With PBEsol (partly with r2SCAN force constants) + T-matrix and Boltzmann transport, we obtain for Sr on Si's site in 4H-SiC [P63mc] (4H polytype, quasi-cubic (k) Si site, charge -2, no free-carrier scattering, 1e20 defects/cm³) (remark: the same calculation in r2SCAN missed its lab check on dopants that give free carriers; from a small supercell, whose images affect the defect strongly) a mean phonon-defect scattering rate from the mass change alone (2 THz) of 0.44 ns⁻¹, a mean phonon-defect scattering rate from the mass change alone (3 THz) of 3.0 ns⁻¹, a mean phonon-defect scattering rate from the mass change alone (4 THz) of 16 ns⁻¹, a mean phonon-defect scattering rate from the mass change alone (6 THz) of 270 ns⁻¹, a mean phonon-defect scattering rate from the mass change alone (8 THz) of 80 ns⁻¹ and a mean phonon-defect scattering rate from the mass change alone (12 THz) of 57 ns⁻¹.